## Ag3Hf [Pm-3m]
SevenNet-0 (machine-learned potential) results
bulk modulus B: 103 GPa

## Cs2HfF4I2 [I4/mmm]
DFT-PBEsol results
Hill shear modulus: 3.23 GPa
Young's modulus E in the Hill approximation: 8.85 GPa

## Ba4AsI5 [Immm]
DFT-r2SCAN results
cell parameter a: 5.055 angstrom
lattice constant b: 9.316 angstrom
c lattice constant: 20.11 angstrom
mass density: 4.415 g/cm^3
average distance from each atom to its closest neighbor: 3.406 angstrom

## Cu2VZrSi4 [P4mm]
DFT-r2SCAN results
density of states within about 0.2 eV of the Fermi energy: 0.222 states/eV per atom
Hill shear modulus: 105.0 GPa
Young's modulus E in the Hill approximation: 255.5 GPa
elastic constant C11: 276.0 GPa
elastic constant C12: 100.8 GPa
elastic constant C13: 95.71 GPa

## Ti5CrMn6 [Immm], -1.5% uniaxial strain along [010]
MACE-MPA-0 (machine-learned potential) results
strain energy per atom: 2.554 meV/atom
σ (uniaxial, tension positive): -4.213 GPa

## Mg4RbPAs2 [P4/mmm], on the lattice of CsMg4PAs2
DFT-PBEsol results
bulk modulus B: 25 GPa

## Sn3Hf2S4Se6 [P3m1], +1.5% biaxial strain in the (0001) plane
r2SCAN+D3(BJ) results
cell parameter a: 3.791 angstrom
c lattice constant: 30.20 angstrom
mass density: 5.811 g/cm^3
average distance from each atom to its closest neighbor: 2.646 angstrom
shortest Hf–neighbor distance in the first coordination shell: 2.573 angstrom
maximum distance from Hf to its first-shell neighbors: 2.673 angstrom

## LaSnO2Br [I4mm]
PBEsol+D3 results
calculated E_g (direct): 2.555 eV

## Ti4Si2SnPb [P2/m]
DFT-HSE06 results
calculated band gap: 0.0 eV

## Ga3NiSc3Ge2 [P-62m]
DFT-r2SCAN results
density of states within about 0.2 eV of the Fermi energy: 0.496 states/eV per atom
Hill shear modulus: 55.57 GPa
Young's modulus E in the Hill approximation: 140.8 GPa
elastic constant C11: 151.8 GPa
elastic constant C12: 82.56 GPa
elastic constant C13: 61.07 GPa

## GaInAg2Au8 [P2/m]
HISS results
calculated band gap: 0.0 eV

## CuYC [P42/mmc]
DFT-r2SCAN results
mass density: 5.763 g/cm^3
average distance from each atom to its closest neighbor: 2.089 angstrom
cell parameter a: 3.745 angstrom
c lattice constant: 6.760 angstrom
average nearest-neighbor distance at the 2-coordinate Cu site: 1.872 angstrom